First-principles data

Formula & Symmetry & System & Functional & Remark & Result \\
\hline
GaInZnO4 & R3m & W atom occupying a Ga lattice site, ordered structure, charge state +3, phonon-carrier scattering neglected, directionally averaged & HSE06 (partly with r2SCAN force constants) + T-matrix and Boltzmann transport & the same calculation in r2SCAN missed its lab check on dopants that give free carriers; the defect's scattering is probably a little low; the real, disordered material conducts heat much less well & defect concentration for a 10% reduction in lattice thermal conductivity at 300 K 2e+19 cm⁻³; defect concentration for a 50% reduction in lattice thermal conductivity at 300 K 3.5e+20 cm⁻³ \\
cubic BAs & - & H atom occupying an As lattice site, charge state 0, optimized geometry with off-center H & HSE06 (partly with r2SCAN force constants) + T-matrix and Boltzmann transport & the same calculation in r2SCAN missed its lab check; from a small supercell, whose images affect the defect strongly & defect concentration for a 10% reduction in lattice thermal conductivity at 300 K 2.7e+17 cm⁻³; defect concentration for a 50% reduction in lattice thermal conductivity at 300 K 2.7e+18 cm⁻³ \\
4H-SiC & - & Mn atom occupying a Si lattice site, 4H, site Si_k, q = -2, 2S = 5, no phonon-carrier scattering, directional avg. & HSE06 (partly with r2SCAN force constants) + T-matrix and Boltzmann transport & the same calculation in r2SCAN missed its lab check on dopants that give free carriers; the defect's scattering is probably a little low; leaves out scattering by the defect's spin or reorientation & defect concentration for a 10% reduction in lattice thermal conductivity at 300 K 3.3e+18 cm⁻³; defect concentration for a 50% reduction in lattice thermal conductivity at 300 K 7.9e+19 cm⁻³ \\
zinc blende GaP & - & O atom occupying a P lattice site, charge state -1, free-carrier scattering neglected & PBEsol (partly with r2SCAN force constants) + T-matrix and Boltzmann transport & the same calculation in r2SCAN missed its lab check on dopants that give free carriers; the defect's scattering is probably a little low; from a small supercell, whose images affect the defect strongly & defect concentration for a 10% reduction in lattice thermal conductivity at 300 K 3.3e+18 cm⁻³; defect concentration for a 50% reduction in lattice thermal conductivity at 300 K 5.8e+19 cm⁻³ \\
2H-AlN & - & O interstitial defect, uncharged defects, mean over crystal directions & HSE06 (partly with r2SCAN force constants) + T-matrix and Boltzmann transport & the same calculation in r2SCAN missed its lab check & defect concentration for a 10% reduction in lattice thermal conductivity at 300 K 8.5e+18 cm⁻³; defect concentration for a 50% reduction in lattice thermal conductivity at 300 K 1.4e+20 cm⁻³ \\
zinc blende GaAs & F-43m & Co atom occupying a Ga lattice site, charge state -1, 3 unpaired electrons, free-carrier scattering neglected & PBEsol (partly with r2SCAN force constants) + T-matrix and Boltzmann transport & the same calculation in r2SCAN missed its lab check on dopants that give free carriers; the defect's scattering is probably a little low; leaves out scattering by the defect's spin or reorientation; the change in the bonds probably reaches beyond the atoms calculated & defect concentration for a 10% reduction in lattice thermal conductivity at 300 K 8.8e+19 cm⁻³ \\
C & Fd-3m & substitutional Ni, +1 charge state with 1 unpaired e⁻, excluding scattering by free carriers & HSE06 (partly with r2SCAN force constants) + T-matrix and Boltzmann transport & the same calculation in r2SCAN missed its lab check on dopants that give free carriers; leaves out scattering by the defect's spin or reorientation; rough, as its spin state depends on the k-points; rough, as a distortion around the defect is nearly unstable & defect concentration for a 10% reduction in lattice thermal conductivity at 300 K 5.6e+17 cm⁻³; defect concentration for a 50% reduction in lattice thermal conductivity at 300 K 9.5e+18 cm⁻³ \\
zinc blende GeSi & - & Zn atom occupying a Ge lattice site, ordered structure, -2 charge state, electron-phonon scattering neglected & HSE06 (partly with r2SCAN force constants) + T-matrix and Boltzmann transport & the same calculation in r2SCAN missed its lab check on dopants that give free carriers; the real, disordered material conducts heat much less well & defect concentration for a 10% reduction in lattice thermal conductivity at 300 K 1.5e+19 cm⁻³; defect concentration for a 50% reduction in lattice thermal conductivity at 300 K 2.4e+20 cm⁻³ \\